| formula | symmetry | case | functional | remark | result |
|---|---|---|---|---|---|
| BaAuNiSn2(100) | P4/nmm | 7.0 Å slab | DFT-HSE06 | - | N(E) within ~0.2 eV of EF 0.447 states/eV per atom |
| CaMgAl | P-62m | - | DFT-PBEsol | doubtful | N(E) within ~0.2 eV of EF 0.572 states/eV per atom |
| BaPdAs(11-20) | P-6m2 | 10.8 Å slab | DFT-HSE06 | - | N(E) within ~0.2 eV of EF 0.549 states/eV per atom |
| Hf3ZrSeTe7 | Cm | freestanding sheet, 2 monolayers | rVV10 | - | N(E) within ~0.2 eV of EF 0.212 states/eV per atom |
| Y5RuAg4 | - | (101)-oriented slab, ~10 Å thick, indexed on the ordered crystal's axes, outermost Ag replaced by Zn | DFT-PBEsol | - | N(E) within ~0.2 eV of EF 0.886 states/eV per atom |
| Au5AgZn4(110) | P4/mmm | 6.4 Å slab | DFT (LDA) | - | N(E) within ~0.2 eV of EF 0.311 states/eV per atom |
| Nb2VSe4(010) | C2/m | 6.9 Å slab | DFT-r2SCAN | not the ground state | N(E) within ~0.2 eV of EF 0.246 states/eV per atom; spin polarization near EF 89.61 %; largest on-site spin moment 2.536 μ_B |
| Pt5Ni(010) | Cmmm | 11.6 Å slab | DFT-r2SCAN | - | N(E) within ~0.2 eV of EF 1.231 states/eV per atom; spin polarization near EF -28.05 %; largest on-site spin moment 1.102 μ_B |
| Hf3Mn2Pd | P4/mmm | - | AM05 | - | N(E) within ~0.2 eV of EF 0.584 states/eV per atom |
| LaV6Sn6 | P6/mmm | (10-11) surface, 12.7 Å film | DFT-HSE06 | - | N(E) within ~0.2 eV of EF 0.386 states/eV per atom |
| Mn2FeAl3 | P4/mmm | (101) surface, 8.1 Å film | DFT-PBEsol | - | N(E) within ~0.2 eV of EF 0.828 states/eV per atom; spin polarization near EF -54.39 %; largest on-site spin moment 3.507 μ_B |
| Hf2RhZn | - | (110)-oriented slab, thickness of about 9 Å, with substitution of the outermost Rh by Cu | HSEsol | - | N(E) within ~0.2 eV of EF 0.721 states/eV per atom |
| ZrCo2P2(11-20) | P-3m1 | 3.6 Å slab | MS-PBEl | - | N(E) within ~0.2 eV of EF 1.097 states/eV per atom |
| BaNiCu2 | R3m | (11-20) surface, 8.3 Å film | MS0 | - | N(E) within ~0.2 eV of EF 0.521 states/eV per atom |
| Fe3Al2 | Fdd2 | - | DFT-HSE06 | - | N(E) within ~0.2 eV of EF 0.264 states/eV per atom; spin polarization near EF -61.46 %; largest on-site spin moment 2.809 μ_B |
| YAuCuIn | F-43m | (110) surface, 7.1 Å film | r2SCAN+SOC | - | N(E) within ~0.2 eV of EF 0.517 states/eV per atom |
| CaRh2GaSi | I4mm | - | r2SCAN+D3(BJ) | - | N(E) within ~0.2 eV of EF 0.390 states/eV per atom |
| TaRh | - | (001)-oriented slab, approximately 11 Å in thickness, {0001}-oriented in the parent hexagonal frame, copper in place of the outermost rhodium | DFT (LDA) | doubtful: the cells may differ in a second way, such as a distortion that only some of them made, so their differences needn't come from the stated change | N(E) within ~0.2 eV of EF 0.998 states/eV per atom |
| Sc5HfN4 | - | (100) film, about 13 Å thick (on the ordered crystal's own axes), with Al for the outermost Sc | DFT-PBEsol | - | N(E) within ~0.2 eV of EF 0.468 states/eV per atom |
| CrPd8 | I4/mmm | (110) surface, 11.6 Å film | HSE03 | not the ground state | N(E) within ~0.2 eV of EF 0.762 states/eV per atom; spin polarization near EF 59.38 %; largest on-site spin moment 3.561 μ_B |
| AlB2-type yttrium diboride | P6/mmm | - | HSE12 | - | N(E) within ~0.2 eV of EF 0.212 states/eV per atom; ⟨vF⟩ 7.941 10⁵ m/s |
| Sc3Pd7(100) | C2/m | 7.0 Å slab | BEEF-vdW | doubtful | N(E) within ~0.2 eV of EF 0.484 states/eV per atom |
| Ca3Zn2Ga | P4/mmm | - | DFT (LDA) | - | N(E) within ~0.2 eV of EF 0.541 states/eV per atom |
| Nb2Rh3Zn | P4/mmm | - | DFT (LDA) | - | N(E) within ~0.2 eV of EF 0.808 states/eV per atom |
| Co2Pt(001) | I41/amd | 21.9 Å slab | DFT-PBEsol | - | N(E) within ~0.2 eV of EF 1.201 states/eV per atom; spin polarization near EF -66.27 %; largest on-site spin moment 1.968 μ_B |
| La5Cu4Zn | P4/mmm | - | DFT-HSE06 | - | N(E) within ~0.2 eV of EF 0.706 states/eV per atom |
| MnFe2Ge | F-43m | - | DFT-HSE06 | - | N(E) within ~0.2 eV of EF 0.294 states/eV per atom; spin polarization near EF -17.28 %; largest on-site spin moment 3.549 μ_B |
| CaC12 | P6/mmm | sheet, 2 layers | HSE12s | - | N(E) within ~0.2 eV of EF 0.166 states/eV per atom |
| Hf2MoZn2 | Cmmm | (100) surface, 3.6 Å film | DFT-PBEsol | - | N(E) within ~0.2 eV of EF 1.219 states/eV per atom |
| ScZrGe(001) | P4/nmm | 15.0 Å slab | GAM | - | N(E) within ~0.2 eV of EF 0.761 states/eV per atom |
| Ti2NbCN2 | I4mm | (100) surface, 7.6 Å film | DFT-r2SCAN | - | N(E) within ~0.2 eV of EF 0.395 states/eV per atom |
| IrIn2BiO8(010) | Cmmm | 10.4 Å slab | DFT-PBEsol | not the ground state | N(E) within ~0.2 eV of EF 0.231 states/eV per atom; spin polarization near EF 34.05 %; largest on-site spin moment 0.744 μ_B |